Calculations on HfNI on BiITe with r2SCAN+rVV10 yield an interlayer binding energy of 13.0 meV/Å^2, an interface spacing of 3.79 angstrom and an interface dipole (ID) of -0.0704 eV.
Calculations on a TeO2/BiTeBr van der Waals heterostructure with r2SCAN+rVV10 yield an interlayer binding energy of 11.5 meV/Å^2, an interface spacing of 3.09 angstrom and an interface dipole (ID) of -0.0103 eV.